DFT results

Within r2SCAN, Hg2 S1 Te4 Zn3 [#160] is found to have a bulk modulus B of 47 GPa. Within MACE-MPA-0 (machine-learned potential), C1 Hg3 N2 Ti9 [#164] is found to have a bulk modulus B of 122 GPa. TaIrCo4 [F-43m] was studied in r2SCAN (remark: doubtful), where its bulk modulus B equals 250 GPa. Au3 Ba1 Cu2 [#191] (lattice fixed to that of BaPt3Cu2) was studied in HSE06, where its bulk modulus B equals 141 GPa. Within SevenNet-0 (machine-learned potential), Ba2 Li1 O6 Ru1 [#225] is found to have a bulk modulus B of 86 GPa. Ge1 O6 Ta1 Y1 [#149] was studied in PBEsol, where its bulk modulus B equals 166 GPa. Al1 Co1 Pt1 [#12] was studied in PBEsol, where its bulk modulus B equals 207 GPa. F6 In1 Ni1 Tl1 [#149] (lattice fixed to that of TlNiGaF6) was studied in r2SCAN, where its bulk modulus B equals 62 GPa. Within BEEF-vdW, Rb2NaBi [P63/mmc] (on the lattice of K2NaBi) is found to have a bulk modulus B of 16 GPa. Within PET-OMAD-S (machine-learned potential), Cu6 Ga1 Zn1 [#187] is found to have a bulk modulus B of 137 GPa. Within r2SCAN, ScZnAlSn [Pmmm] is found to have a bulk modulus B of 80 GPa. Within PBEsol, Al1 Au6 Pd1 [#139] is found to have a bulk modulus B of 172 GPa. Within HSEsol, Sc2FeAl4Sn2 [I4/mmm] is found to have a bulk modulus B of 96 GPa. Within r2SCAN, Ba1 Cu1 Pb2 [#63] is found to have a bulk modulus B of 43 GPa. Co1 Fe2 Ni4 Pd1 [#123] was studied in LDA, where its bulk modulus B equals 243 GPa. B2 PdAl [Pm-3m] was studied in HSE06, where its bulk modulus B equals 166 GPa. Within HSE06, GdPt3Ge [P4mm] is found to have a bulk modulus B of 134 GPa. Within PET-MAD-S 1.6 (machine-learned potential), Pb5CdSe3S3 [P4/mmm] is found to have a bulk modulus B of 51 GPa. Within PET-OMat-S (machine-learned potential), Ge1 Hf3 Si2 Ta3 [#189] is found to have a bulk modulus B of 167 GPa. Within SevenNet-l3i5 (machine-learned potential), Al1 Hg1 Zr2 [#123] is found to have a bulk modulus B of 106 GPa. Within SevenNet-l3i5 (machine-learned potential), Ag1 Ga2 Sc2 [#127] is found to have a bulk modulus B of 80 GPa. Within MACE-MPA-0+D3(BJ) (machine-learned potential), CH8N4O4Se [#2] is found to have a bulk modulus B of 24 GPa. Al3PAs2 [I-4m2] was studied in SevenNet-0+D3(BJ) (machine-learned potential), where its bulk modulus B equals 82 GPa. C2 Cr1 N2 W3 [#156] was studied in PBEsol, where its bulk modulus B equals 391 GPa. Cd2 Hg1 Se3 [#156] was studied in PBEsol, where its bulk modulus B equals 52 GPa. Within SevenNet-l3i5 (machine-learned potential), InAl3AsSb3 [R3m] is found to have a bulk modulus B of 49 GPa. Mg4S2SeTe [P-4m2] was studied in r2SCAN, where its bulk modulus B equals 51 GPa. Within PET-OMat-S (machine-learned potential), Be1 Cd4 S5 [#160] is found to have a bulk modulus B of 57 GPa. Ti5Fe4Ir [P4/mmm] was studied in PBEsol, where its bulk modulus B equals 214 GPa. Ti4SiC3 [P63/mmc] was studied in PET-OMAD-S (machine-learned potential), where its bulk modulus B equals 194 GPa. Pt2 Se3 Te3 Ti1 [#156] (lattice fixed to that of HfPt2Se3Te3) was studied in r²SCAN+D3(BJ), where its bulk modulus B equals 33 GPa. Ni5AuIn2 [I4/mmm] (on the lattice of CoNi5In2) was studied in SevenNet-l3i5 (machine-learned potential), where its bulk modulus B equals 202 GPa.